DFT results

CaCu₂Si₂ (space group I4/mmm) by GGA-PBEsol -> bulk resistivity at room temperature 8.4 uOhm cm
AlB2-type zirconium diboride (space group P6/mmm), at 5 GPa by GGA-PBEsol -> bulk resistivity at room temperature 4.5 uOhm cm [experimental value: ZrB2 (hexagonal, P6/mmm) at ambient pressure: resistivity = 9.2 μΩ cm]
ordered Nb₀.₂₅Ta₀.₇₅ (space group P4/mmm), on the lattice of NbMo3 by GGA-PBEsol -> bulk resistivity at room temperature 10.2 uOhm cm
platinum (Pt) (space group Fm3̄m), +3% biaxial strain in the (001) plane, other dimensions held by GGA-PBEsol -> bulk resistivity at room temperature 12.1 uOhm cm [experimental value: unstrained Pt (Fm-3m): resistivity = 11 μΩ cm (bulk)]